diaspore (HAlO2), (010) face, slab thickness = 7.1 Å | HSE06@PBE | IP: 7.90 eV
TaNbCS (space group Imm2), (010) surface, 9.5 Å film | PBEsol | density of states within about 0.2 eV of the Fermi energy: 0.531 states/eV per atom
Zn2SeS (space group P-4m2) | r²SCANh (remark: doubtful: it includes the strain energy of another functional's geometry) | formation energy referenced to the F-43m phases of ZnS and ZnSe: 8.092 meV/atom
orthorhombic In3AlP3Sb (space group Aem2) | BLYP+D3(BJ) (remark: doubtful: the gap is so narrow that the bands may be inverted) | direction-averaged hole mass mh (harmonic mean): 0.390 m_0